Q: What does a mean-field microkinetic model on r²SCAN+rVV10//rev-vdW-DF2 (worse than guessing on published processes) give for thermal ALD of Ru on Ru(10-15) using Ru(DMPD)(EtCp) followed by H2O (doses: 10 Pa for 2 s then 100 Pa for 10 s, with 5 s purges, dmpd: 2,4-dimethylpentadienyl) (remark: this model missed its lab check; every site acts as a step edge in the model; the precursor already loosens a ligand as it lands; the model has no sink for the precursor's carbon, so any that stays limits growth; no sign that the precursor is stable)?
A: The upper temperature limit of the ALD window (scanned from 50 to 400 °C) is 400 °C.

Task: estimate the result of a mean-field microkinetic model on rev-vdW-DF2 (worse than guessing on published processes) for thermal ALD of Mo on Mo(111) from Mo(CH2CHCH2)Cp(CO)2, then O3 (doses: 10 Pa for 2 s then 100 Pa for 10 s, with 5 s purges) (remark: this model missed its lab check; the growth of metal is probably false, as such processes give oxides; the precursor already loosens a ligand as it lands; the model has no sink for the precursor's carbon, so any that stays limits growth; no sign that the precursor is stable; saturation is unsure, as dense layers rebuild the surface; rests on which adsorbates are assumed to crowd each other; the precursor may go on decomposing, so the real window may end far lower; the film may be impure; by-products leave only because the model's crowding weakens their binding).
Answer: upper temperature limit of the ALD window (scanned from 50 to 400 °C) 400 °C

Task: estimate the result of a mean-field microkinetic model on optB88-vdW//rev-vdW-DF2 (worse than guessing on published processes) for thermal ALD of Co on Co(0001) using Co2(CO)8 and O2 (doses: 10 Pa for 2 s then 100 Pa for 10 s, with 5 s purges) (remark: this model missed its lab check; the growth of metal is probably false, as such processes give oxides; the model has no sink for the precursor's carbon, so any that stays limits growth; no sign that the precursor is stable).
Answer: upper temperature limit of the ALD window (scanned from 50 to 400 °C) 50 °C